Calculated properties

MgAl2SiN4 (Pmn21) by r2SCAN => D_calc 3.21 g/cc, crystal binding energy relative to isolated atoms 5.59 eV/atom
Ca4MnO5 (P2/m) by r²SCAN+U => D_calc 3.70 g/cc
Na3CrO4 (I-42m) by r²SCAN+U => D_calc 2.64 g/cc
Na2SiB3 (R-3m) by r2SCAN => D_calc 2.00 g/cc, energy above the lowest-energy combination of other phases 41 meV atom⁻¹, crystal binding energy relative to isolated atoms 4.32 eV/atom
LiSr2AlGe2 (Imm2) by r2SCAN => D_calc 3.82 g/cc, crystal binding energy relative to isolated atoms 3.32 eV/atom, electronic density of states at the Fermi level N(EF) 0.36 per eV per atom
Y3Co3Sb4 (Fdd2) by r2SCAN => D_calc 7.01 g/cc, energy above the lowest-energy combination of other phases 221 meV atom⁻¹, crystal binding energy relative to isolated atoms 4.31 eV/atom, electronic density of states at the Fermi level N(EF) 0.13 per eV per atom
Cs2Pt (cesium platinide) (P63/mmc) by PBE => D_calc 6.33 g/cc, crystal binding energy relative to isolated atoms 2.31 eV/atom
SmMoO3 (R3c) by r²SCAN+U => D_calc 7.39 g/cc, energy above the lowest-energy combination of other phases 52 meV atom⁻¹
CdI2-type vanadium diiodide by r2SCAN => D_calc 4.95 g/cc, crystal binding energy relative to isolated atoms 3.26 eV/atom; vs experiment: density = 5000 kg/m³ (hexagonal), cohesive energy = 3.4 eV per atom (heats of formation)
CsInSn2Se6 (P1) by r2SCAN => D_calc 4.77 g/cc, energy above the lowest-energy combination of other phases -20 meV atom⁻¹, crystal binding energy relative to isolated atoms 3.22 eV/atom; vs experiment: CsInSn2Se6 (trigonal): density = 5.02 g/cm³ (X-ray density)
chalcopyrite copper indium diselenide (I-42d) by PBE => D_calc 5.49 g/cc, energy above the lowest-energy combination of other phases -43 meV atom⁻¹, crystal binding energy relative to isolated atoms 3.21 eV/atom, electronic density of states at the Fermi level N(EF) 0.008 per eV per atom; vs experiment: density = 5.77 g/cm³ (chalcopyrite), cohesive energy = 3.239 eV per atom (mass spectrometry)
LuFeO3 (R3c) by r²SCAN+U => D_calc 8.01 g/cc, energy above the lowest-energy combination of other phases 38 meV atom⁻¹; vs experiment: LuFeO3 (Pnma): density = 8.46 g/cm³ (single crystal, X-ray density, X-ray diffraction)